DFT results

PbV4Se8 in C2/m by r²SCAN → D(EF) with spin-orbit interaction 0.38 per eV per atom
Pt2AgAu4 in P1 by r²SCAN → D(EF) with spin-orbit interaction 0.38 per eV per atom
Ca3MgAu6Ge4 in Imm2 by r²SCAN → D(EF) with spin-orbit interaction 0.22 per eV per atom
Pu3Co in Cmcm by r²SCAN → D(EF) with spin-orbit interaction 1.69 per eV per atom
La2Ir3CuGe4 in P-4m2 by r²SCAN → D(EF) with spin-orbit interaction 0.52 per eV per atom
LaPt4CuGa2 in R-3m by r²SCAN → D(EF) with spin-orbit interaction 0.35 per eV per atom
CaAu6Zn6 in P6/mmm by r²SCAN → D(EF) with spin-orbit interaction 0.28 per eV per atom
Zr2Ir5AlB2 in P4/mbm by r²SCAN → D(EF) with spin-orbit interaction 0.32 per eV per atom, cohesive energy with SOC 6.79 eV/atom
PtSi2 in C2/m by r²SCAN → D(EF) with spin-orbit interaction 0.18 per eV per atom, cohesive energy with SOC 5.14 eV/atom
SrIr2Si2 in P4/nmm by r²SCAN → D(EF) with spin-orbit interaction 0.44 per eV per atom
TiNi15Sn4 in P4/mmm by r²SCAN → D(EF) with spin-orbit interaction 0.47 per eV per atom
Sr2Pd4SnBi3 in P-4m2 by r2SCAN+rVV10 → D(EF) with spin-orbit interaction 0.50 per eV per atom
CaYSbO in P4/nmm by r²SCAN → D(EF) with spin-orbit interaction 0.07 per eV per atom
Yb4Rh7Ge6 in Im-3m by r²SCAN → D(EF) with spin-orbit interaction 1.48 per eV per atom
AuRhSnS3 in Cmcm by r²SCAN → D(EF) with spin-orbit interaction 0.30 per eV per atom
Hf6VBi2 in P-62m by r²SCAN → D(EF) with spin-orbit interaction 0.55 per eV per atom
Zr5PtSb3 in P63/mcm by r²SCAN → D(EF) with spin-orbit interaction 0.54 per eV per atom
CaNi9Sn2 in P4/mbm by r²SCAN → D(EF) with spin-orbit interaction 0.69 per eV per atom
CaNi2Sn in P6_3/mmc by r²SCAN → D(EF) with spin-orbit interaction 0.53 per eV per atom
Ba2Pd6SbP in R-3m by r²SCAN → D(EF) with spin-orbit interaction 0.51 per eV per atom
LaAgBi2 in P4/nmm by r2SCAN+rVV10 → D(EF) with spin-orbit interaction 0.24 per eV per atom
Remeika phase Pr3Co4Sn13 by r²SCAN → D(EF) with spin-orbit interaction 0.36 per eV per atom
La2Pd4SnSb3 in P-4m2 by r²SCAN → D(EF) with spin-orbit interaction 0.45 per eV per atom
NiRh2Te4 in Fd-3m by r²SCAN → D(EF) with spin-orbit interaction 0.38 per eV per atom